compound  symmetry  method  result
GaZr6N4  Cmcm  r2SCAN  unscreened plasma energy of free electrons 3.55 eV; least unscreened plasma energy over polarisations 2.67 eV; lowest plasmon 15.75 eV; plasmonic quality −ε1/ε2 at 633 nm 0.26; sunlight absorbed by an opaque piece 41 %; daylight through a 10 nm film 29 %
orthorhombic Ge1 Pd3 Se1  Pmc2<sub>1</sub>  r2SCAN  interband ε2 (0.5 eV) 68; interband ε2 (0.75 eV) 43; interband ε2 (1 eV) 35; interband ε2 (1.25 eV) 31; interband ε2 (1.5 eV) 26; interband ε2 (2 eV) 18
tetragonal Ge4 Ir3 Pd1 Sr2  P-4m2  r2SCAN  reflectance (450 nm) 47 %; reflectance (550 nm) 53 %; reflectance (633 nm) 63 %; reflectance (650 nm) 65 %
monoclinic Ba2 Gd1 O6 Pa1  C2/m  HSE06  calculated least direct gap 5.36 eV; calculated band gap with spin-orbit coupling 5.07 eV
trigonal Ba1 Si2 Sr1 Zn2  P-3m1  r2SCAN  electrons per atom (filled shells, Ba 5p) 6.0; band centre from the Fermi level (filled shells, Ba 5p) -13.72 eV; electrons per atom (filled shells, Zn 3d) 10; band centre from the Fermi level (filled shells, Zn 3d) -7.42 eV; electrons per atom (filled shells, Si 3p) 4.2; band centre from the Fermi level (filled shells, Si 3p) -1.86 eV
orthorhombic Ga4 Ir5 Sr2  Fmmm  r2SCAN  resistivity times mean free path along worst axis 35.5 ×10⁻¹⁶ Ω m²
tetragonal As2 Ba1 Mg2  I4/mmm  r2SCAN+rVV10  distance to the next valence band 0.49 eV
triclinic Cs1 K1 O1 Se2 Si1  P-1  r2SCAN+rVV10  nearest neighbours (Si–O) 1.71 Å; nearest neighbours (Si–Se) 2.21 Å; nearest neighbours (K–O) 2.63 Å; nearest neighbours (Cs–O) 3.18 Å
rhombohedral F6 Mn1 Rb4  R-3c  r2SCAN+U shifted to the HSE06 gap  onset of direct absorption at 1 per μm 6.33 eV; calculated onset above band gap 1.67 eV; onset of direct absorption at 10 per μm 8.26 eV; direct absorption at 589 nm 0.00 per μm; efficiency of an ideal solar cell 0.5 μm thick by direct absorption 0.0 %
monoclinic Ag1 As2  P2<sub>1</sub>/c  r2SCAN  bulk over shear modulus 2.52; longitudinal sound speed 3.72 km/s; transverse sound speed 1.89 km/s; mean sound speed 2.12 km/s; Debye temperature 223 K; minimum lattice thermal conductivity 0.52 W/(m K)
orthorhombic Ag1 Br4 Li3  Pmn2<sub>1</sub>  r2SCAN+rVV10  electron mass (along a) 0.39 m_e; electron mass (along c) 0.40 m_e; electron mass (along b) 0.44 m_e
orthorhombic Ir2 Mg8 Sn1  Immm  r2SCAN  density 5.53 g/cm³